Computed values

* wurtzite AlN (P63mc), C on N's site next to Sc on Al's site, charge 0, spin 1/2, about C3v symmetry, nucleus: Al with 3 N at 1.88 to 1.90 Å and 1 C at 1.95 Å, 1.95 Å from the atom with the most spin, mean of 3 alike: DD-PBE0 on HSE06 geometries aluminum-27 nuclear quadrupole coupling eQV_zz/h 3.07 MHz, Voronoi atomic spin population ρ 0.007 electrons